Calculated properties

DFT (r2SCAN) run on PdMg₃ (space group P6₃/mmc, no. 194), (112̄0)-oriented surface, slab thickness = 4.6 Å finished: surface formation energy = 0.8 J/m2